Simulation summary

Q: What does HSE06 hybrid DFT give for interstitial O near the interface of amorphous SiO2 on amorphous InGaZnO4 (3.0 Å into the amorphous InGaZnO4 from interface 2, bonded to 1 In + 1 O at charge +1, bonded to 3 In at charge -2) (remark: one site in one model; this method missed its lab check)?
A: The isotropic O-17 hyperfine coupling constant of the atom with the largest spin density, charge state -1 is -59.0 MHz.